Simulation summary

HSE06+D3(BJ) predicts that a 2D slab of PtVSe4 in C2/m, monoclinic (2 layers) has a largest single-site spin moment (m_max) of 1.315 Bohr magnetons.

MS-B86bl predicts that Pt2La2PAsO2 in P4mm, tetragonal has a mean density of states in a window of roughly ±0.4 eV centred on E_F of 0.393 states/eV per atom.